Relaxed structures from a DFT study of H on As's site in In3AlAs4 (P-43m)

They can include metastable forms and reference structures, such as a clean host or a free molecule. Learned potentials proposed many of the starting structures, and made any amorphous part.

A periodic cell (Al6As23HIn18, charge +2), relaxed in r2SCAN+rVV10 with forces of up to 0.13 eV/Å left:
48
Lattice="-5.9727 -5.9727 5.9727 -5.9727 5.9727 5.9727 -5.9727 0 -11.9455" pbc="T T T"
As -7.429 1.363 -7.398
In -8.671 -2.74 -6.225
Al -5.909 0.046 -5.955
In -8.989 2.985 -5.99
Al -11.984 -5.894 -5.881
Al -11.94 0.018 -5.949
H -11.155 -4.895 -4.875
As -7.317 -1.406 -4.508
As -10.485 1.409 -4.539
As -4.49 1.432 -4.528
In -8.917 0.018 -2.989
In -2.968 -0.038 -2.966
In -11.927 2.978 -3.041
In -12.175 -2.809 -2.8
As -13.336 1.384 -1.452
As -10.439 -1.435 -1.428
As -4.528 -1.426 -1.407
As -7.374 1.436 -1.437
As -10.531 4.535 -1.435
As -16.515 -1.368 -1.35
In -8.919 -2.989 0.04
Al -11.882 0.019 0.009
Al -5.963 0.007 0.015
In -8.913 2.976 0.012
As -13.334 -1.454 1.369
As -7.364 -1.435 1.443
As -1.442 -1.436 1.442
As -10.453 1.415 1.437
As -7.379 4.548 1.437
As -4.565 1.449 1.468
In -5.989 -3.054 2.975
In -11.897 -3.001 2.987
In -8.915 -0.03 3.008
In -3.039 -0.045 2.96
In -11.853 2.97 2.984
In -5.971 3.025 3.039
In -14.63 -0.258 3.236
As -7.416 -4.559 4.549
As -10.508 -1.424 4.547
As -4.602 -1.469 4.564
As -7.383 1.426 4.558
As -13.301 1.476 4.578
In -8.999 -3.033 5.945
Al -11.897 -0.008 6.009
In -8.939 2.983 5.964
As -7.435 -1.438 7.356
As -10.478 1.43 7.409
In -8.994 -0.03 8.976

A periodic cell (Al6As23HIn18), relaxed in r2SCAN+rVV10 with forces of up to 0.24 eV/Å left:
48
Lattice="-5.9727 -5.9727 5.9727 -5.9727 5.9727 5.9727 -5.9727 0 -11.9455" pbc="T T T"
In -9.017 -0.153 -8.862
As -7.445 1.393 -7.402
As -10.417 -1.656 -7.142
Al -5.89 0.007 -6.057
Al -11.883 -0.045 -5.949
In -8.979 3.023 -5.947
In -8.907 -3.353 -5.513
H -11.479 -4.939 -4.887
As -7.285 -1.441 -4.611
As -4.556 1.473 -4.573
As -10.507 1.434 -4.516
In -8.834 0.008 -3.08
In -3.014 0.004 -3.049
In -11.909 3.05 -2.95
In -14.917 0.028 -2.921
In -12.108 -2.819 -2.801
As -10.381 4.79 -1.685
As -10.354 -1.437 -1.461
As -7.362 1.447 -1.45
As -4.483 -1.41 -1.403
As -13.322 1.451 -1.391
As -16.531 -1.351 -1.348
In -8.951 3.101 -0.151
Al -11.857 -0.012 -0.051
In -8.849 -3.045 0.006
Al -5.946 0.014 0.017
Al -0.192 0.013 0.049
As -13.349 -1.366 1.386
As -7.341 -1.446 1.448
As -10.452 1.496 1.357
As -7.397 4.539 1.408
As -4.543 1.398 1.531
In -14.892 0.487 2.579
In -8.92 0.028 2.934
In -11.945 -2.921 2.977
In -11.864 3.027 3.002
In -5.975 3.029 3.032
In -5.929 -2.978 3.069
As -7.468 -4.549 4.49
As -10.469 -1.409 4.535
As -13.291 1.419 4.507
As -7.355 1.387 4.557
In -8.995 -3.049 5.98
Al -11.922 -0.014 5.972
In -8.971 2.904 5.972
As -7.43 -1.44 7.387
As -10.526 1.408 7.439
As -7.485 4.461 7.429

A periodic cell (Al6As23HIn18), relaxed in r2SCAN+rVV10 with forces of up to 0.22 eV/Å left:
48
Lattice="-5.9727 -5.9727 5.9727 -5.9727 5.9727 5.9727 -5.9727 0 -11.9455" pbc="T T T"
In -9.003 -0.152 -8.87
As -7.439 1.396 -7.402
As -10.41 -1.649 -7.149
Al -11.878 -0.043 -5.956
Al -5.897 0.008 -6.047
In -8.983 3.021 -5.949
In -8.921 -3.352 -5.5
H -11.381 -4.986 -4.97
As -7.296 -1.437 -4.602
As -4.567 1.478 -4.563
As -10.512 1.436 -4.513
In -8.841 0.017 -3.073
In -5.902 -2.942 -2.96
In -3.018 0.006 -3.05
In -14.912 0.026 -2.934
In -11.918 3.049 -2.946
In -12.107 -2.788 -2.771
As -10.393 4.788 -1.675
As -16.522 -1.381 -1.387
As -10.353 -1.418 -1.436
As -4.484 -1.41 -1.403
As -13.337 1.452 -1.384
As -7.368 1.451 -1.442
In -8.96 3.102 -0.143
In -8.853 -3.042 0.024
Al -11.87 -0.001 -0.037
Al -5.949 0.009 0.013
Al -0.169 -0.013 0.003
As -13.366 -1.359 1.393
As -10.463 1.503 1.37
As -7.401 4.538 1.409
As -7.343 -1.44 1.456
As -4.539 1.385 1.52
In -14.905 0.492 2.597
In -8.93 0.029 2.94
In -11.957 -2.915 2.985
In -5.978 3.006 3.011
In -5.924 -2.974 3.068
As -7.463 -4.552 4.481
As -10.47 -1.413 4.543
As -13.298 1.423 4.521
As -7.357 1.385 4.554
In -8.987 -3.057 5.979
Al -11.923 -0.013 5.977
In -8.965 2.909 5.971
As -7.418 -1.444 7.381
As -10.522 1.413 7.436
As -7.471 4.467 7.417

A periodic cell (Al6As23HIn18, charge -1, atomic moments summing to 0.5 μB), relaxed in r2SCAN+rVV10 with forces of up to 0.27 eV/Å left:
48
Lattice="-5.9727 -5.9727 5.9727 -5.9727 5.9727 5.9727 -5.9727 0 -11.9455" pbc="T T T"
In -8.982 -0.082 -8.857
As -7.439 1.462 -7.395
As -10.437 -1.608 -7.211
Al -6.011 0.016 -6.013
Al -11.914 -0.073 -5.929
In -8.972 3.056 -5.947
In -8.954 -3.304 -5.622
H -11.253 -4.913 -5.291
As -4.635 1.522 -4.581
As -13.213 -1.598 -4.466
As -7.379 -1.43 -4.538
As -10.515 1.445 -4.534
In -3.098 0.032 -3.078
In -11.614 -3.277 -2.977
In -14.83 -0.078 -2.988
In -8.939 0.009 -2.985
In -11.922 3.058 -2.987
In -5.956 -2.959 -2.947
As -10.469 4.767 -1.593
As -10.486 -1.415 -1.403
As -4.524 -1.405 -1.41
As -13.351 1.459 -1.438
As -7.401 1.478 -1.438
Al -0.149 0.007 -0.142
In -8.998 3.099 -0.109
In -8.907 -2.946 0.033
Al -11.956 0.008 -0.01
Al -5.967 0.039 0.004
As -1.46 -1.413 1.42
As -10.507 1.496 1.388
As -7.431 4.559 1.42
As -7.347 -1.401 1.474
As -13.526 -1.224 1.481
As -4.524 1.405 1.478
In -15.175 0.659 2.725
In -5.918 -2.993 3.028
In -12.035 -2.855 2.965
In -8.962 0.045 2.971
In -5.995 2.975 2.979
As -7.52 -4.527 4.422
As -10.504 -1.407 4.558
As -7.374 1.394 4.578
As -13.373 1.451 4.555
In -8.935 -2.988 6.001
Al -11.95 0.018 5.979
In -8.954 2.968 5.984
As -10.47 1.392 7.431
As -10.547 -1.416 10.487
